{"compound": "lead nickel plutonium oxide Pb₂NiPuO₈", "space_group": "Cmmm", "method": "r2SCAN+U", "magnetic moment [μ_B/atom]": 0.00}
{"compound": "ScMn3B2", "space_group": "P6/mmm", "method": "r2SCAN", "magnetic moment [μ_B/atom]": 1.03}
{"compound": "C₁₀H₁₂Cl₆FeO₈Ru₂", "space_group": "P2₁/c", "method": "r2SCAN+U+rVV10", "magnetic moment [μ_B/atom]": 0.10}
{"compound": "scandium cobalt silicide ScCo₃Si₂", "space_group": "C2/m", "method": "r2SCAN", "magnetic moment [μ_B/atom]": 0.13}
{"compound": "La10Ga3Sb3", "space_group": "P-62m", "method": "r2SCAN", "magnetic moment [μ_B/atom]": 0.34}
{"compound": "cesium neptunium oxide CsNp₂O₇", "space_group": "Pm", "method": "r2SCAN+U", "magnetic moment [μ_B/atom]": 0.00}
{"compound": "Ti₂PdZn₂ intermetallic", "space_group": "Cmmm", "method": "r2SCAN", "magnetic moment [μ_B/atom]": 0.00}
{"compound": "manganese cobalt indium carbide MnCo₂InC", "space_group": "P4/mmm", "method": "r2SCAN", "magnetic moment [μ_B/atom]": 0.00}
{"compound": "nickel silicide Ni₅Si", "space_group": "C2/m", "method": "r2SCAN", "magnetic moment [μ_B/atom]": 0.28}
{"compound": "VCrCo₆ intermetallic", "space_group": "P6̄m2", "method": "r2SCAN", "magnetic moment [μ_B/atom]": 0.43}
{"compound": "CoPdAu intermetallic", "space_group": "P4/nmm", "method": "r2SCAN", "magnetic moment [μ_B/atom]": 0.75}
{"compound": "NaEuTlSn intermetallic", "space_group": "F4̄3m", "method": "r2SCAN", "magnetic moment [μ_B/atom]": 0.00}
{"compound": "rubidium scandium plutonium sulfide Rb₄ScPu₃S₈", "space_group": "R3̄m", "method": "r2SCAN+rVV10", "magnetic moment [μ_B/atom]": 0.94}
{"compound": "AgZr2TeO8", "space_group": "C2/m", "method": "r2SCAN", "magnetic moment [μ_B/atom]": 0.00}
{"compound": "TiMnRhPt", "space_group": "F-43m", "method": "r2SCAN", "magnetic moment [μ_B/atom]": 1.34}
{"compound": "Mn₂O(PO₄)", "space_group": "C2/c", "method": "r2SCAN+U", "magnetic moment [μ_B/atom]": 0.00}